Simulation summary

LAK on r2SCAN geometries gives an O atom (bonded to 2 In and 2 Zn; 3.05 Å from the defect) at an O vacancy (charge +2; the missing O was bonded to 1 In, 1 Ga and 1 Zn; nearest metals In at 2.2 Å, Zn at 2.3 Å, Ga at 2.8 Å, Zn at 3.1 Å and Zn at 3.4 Å) in a-InGaZnO (In:Ga:Zn = 1:1:4) (remark: such values missed their lab check; a learned potential made the glass) a C_Q(¹⁷O) of 2.12 MHz.